Calculated properties

Crystal; Case; Theory; Remark; Isotropic ⁶⁹Ga hyperfine coupling a [MHz]; Axial ⁶⁹Ga hyperfine coupling b (A∥ = a + 2b) [MHz]
wurtzite GaN; Ni interstitial, charge +2, spin 1, about C3v symmetry, nucleus: Ga with 4 N at 1.84 to 2.06 Å and 1 Ni at 2.29 Å, 2.29 Å from the atom with the most spin, mean of 3 alike; r2SCAN on HSE06 geometries; "the isotropic part lacks core polarization; in a test radical the isotropic part was over 25% off the all-electron value"; -17.1; 0.63